Calculated properties

B2 RhAl (Pm-3m) by SOGGA → electronic density of states near the Fermi level (within about 0.4 eV) 0.330 states/eV per atom
HgInCl (I4/mmm, #139) by HSE → electronic density of states near the Fermi level (within about 0.4 eV) 0.078 states/eV per atom
CSi7 (P-4m2, #115), B at the Si position (BSi) (site 2 of 4), 1 in every 28 substituted by GFN1-xTB (tight binding) → electronic density of states near the Fermi level (within about 0.4 eV) 0.189 states/eV per atom
Hf3ZrC2Sn2 (P3m1, #156), neutral C-site vacancy (VC) (next to 3 Hf and 3 Zr), 32-site supercell by optPBE-vdW → electronic density of states near the Fermi level (within about 0.4 eV) 0.443 states/eV per atom
C40 tantalum disilicide (P6422, #181), La at the Ta position (LaTa), 1 in every 18 substituted by vdW-DF-cx → electronic density of states near the Fermi level (within about 0.4 eV) 0.296 states/eV per atom
MgRh2Si (Fm-3m, #225), neutral Si-on-Mg antisite defect (SiMg), 32-site supercell by GGA-PBEsol → electronic density of states near the Fermi level (within about 0.4 eV) 0.503 states/eV per atom
Nb4CuSi (P4/mcc), Pt substituting for Cu, 1 in 4 by optB86b-vdW → electronic density of states near the Fermi level (within about 0.4 eV) 0.883 states/eV per atom
ordered AgTe0.5S0.5 (Cmc21, #36), neutral Ag-site vacancy (VAg) (next to 3 Ag, 1 S and 2 Te), 32-site supercell by r²SCAN → electronic density of states near the Fermi level (within about 0.4 eV) 0.135 states/eV per atom
Li4Ba3Bi4 (C2/m, #12), neutral interstitial Ba (Ba_{i}), 33-site supercell by GGA-PBEsol → electronic density of states near the Fermi level (within about 0.4 eV) 0.130 states/eV per atom
La3HfSb5 (P63/mcm, #193) by r2SCAN+SOC → electronic density of states near the Fermi level (within about 0.4 eV) 0.288 states/eV per atom
HfZrSe2Te2 (P3m1, #156), neutral Te-on-Se antisite defect (TeSe) (site 2 of 4), 48-site supercell by HSE06+D3(BJ) → electronic density of states near the Fermi level (within about 0.4 eV) 0.132 states/eV per atom
Ga2AlN2As (Imm2, #44), Mg at the Al position (MgAl), 1 in every 5 substituted by HSE → electronic density of states near the Fermi level (within about 0.4 eV) 0.082 states/eV per atom
Pt7Pd (Fm-3m, #225), Ag at the Pt position (AgPt) (next to 12 Pt), 1 in every 28 substituted by r²SCAN → electronic density of states near the Fermi level (within about 0.4 eV) 1.461 states/eV per atom
Ca2Pt3PdAl4 (P-4m2), neutral Pd vacancy, 40-atom cell by r2SCAN+D3(BJ) → electronic density of states near the Fermi level (within about 0.4 eV) 0.421 states/eV per atom
Ti3Si (Pm-3n) by rVV10 → electronic density of states near the Fermi level (within about 0.4 eV) 1.444 states/eV per atom
NiAs-type titanium monoselenide (P63/mmc, #194), vanadium at the Ti position, 1 in every 18 substituted by HSE → electronic density of states near the Fermi level (within about 0.4 eV) 0.431 states/eV per atom